crystal; space group; theory; surface energy γ [J/m2]
Sr(IO3)2·H2O (110) surface; P2_1/c, #14; r2SCAN; 0.4